1. a-InGaZnO4 (low density, 5.24 g/cc), O atom (bonded to 2 In, 1 Ga and 1 Zn; 3.90 Å from the defect) at an O vacancy holding one H (charge -1; as H on metal; the missing O was bonded to 1 In, 1 Ga and 1 Zn; nearest metals Zn at 1.5 Å, Ga at 1.9 Å, In at 2.2 Å, Zn at 2.7 Å and In at 3.1 Å): LAK on r2SCAN geometries (remark: such values missed their lab check; a learned potential made the glass; metals trap two of the electrons, and in HSE06 such forms are almost never as stable as charge +1) quadrupole coupling C_Q of ¹⁷O 1.66 MHz